Q: What does a mean-field microkinetic model on rev-vdW-DF2 (worse than guessing on published processes) give for thermal ALD of Mo3Si on Si-terminated Mo3Si(110) from MoOCl4, then SiHCl3, then H2 (doses: 10 Pa for 2 s then 100 Pa for 10 s then 100 Pa for 10 s, with 5 s purges) (remark: this model missed its lab check; some by-products' volatility is assumed; saturation is unsure, as dense layers rebuild the surface; etching, with solid SiO2 favoured; that may be false, as this functional puts deposition too far uphill; the amount may depend on the film's assumed reach)?
A: The net Mo growth per cycle (200 °C) is -0.17 atoms/nm² and the net Si growth per cycle (200 °C) is -0.055 atoms/nm².

Task: estimate the a mean-field microkinetic model on r²SCAN+rVV10//rev-vdW-DF2 (worse than guessing on published processes) result for thermal ALD of Mo on Mo(110) using MoO2Br2 and H2 (doses: 10 Pa for 2 s then 100 Pa for 10 s, with 5 s purges) (remark: this model missed its lab check; saturation is unsure, as dense layers rebuild the surface; no growth of Mo, with solid MoO2 favoured; that may be false, as this functional puts deposition too far uphill).
Answer: net Mo growth per cycle (400 °C) 0.00 atoms/nm²

Task: estimate the a mean-field microkinetic model on optB88-vdW//rev-vdW-DF2 (worse than guessing on published processes) result for thermal ALD of MoSi2 on Si-terminated tetragonal MoSi2(112) from Mo(N(CH3)2)4, then SiH3CH3 (doses: 10 Pa for 2 s then 100 Pa for 10 s, with 5 s purges) (remark: this model missed its lab check; growth from the precursor alone may be false; the model has no sink for the precursor's carbon, so any that stays limits growth; saturation is unsure, as dense layers rebuild the surface; no growth of MoSi2, with solid C favoured; that may be false, as this functional puts deposition too far uphill; not yet steady).
Answer: net Mo growth per cycle (300 °C) 0.00 atoms/nm² and net Si growth per cycle (300 °C) 0.00 atoms/nm²